Simulation summary

CoSi (cobalt silicide) (P2<sub>1</sub>3, No. 198), unsupported 1.75-nm-thick nanosheet with (100) faces, made, 32 atomic layers, both faces Co/Si-terminated and cut 0.87 Å above the next Co/Si layer, with 5.2 F atoms/nm² adsorbed in an ordered layer on the top face
functional: PBEsol on rescaled r²SCAN geometries
remark: not checked against measurements
adsorption energy per F atom relative to ½ F<sub>2</sub> (negative = bound, no ZPE): -3.76 eV

WSi<sub>2</sub> (tungsten silicide) (I4/mmm, No. 139), unsupported 1.14-nm-thick nanosheet with (110) faces, made, 5 atomic layers, with 5.6 F atoms/nm² adsorbed in an ordered layer on the top face
functional: PBEsol on rescaled r²SCAN geometries
remark: not checked against measurements
adsorption energy per F atom relative to ½ F<sub>2</sub> (negative = bound, no ZPE): -3.67 eV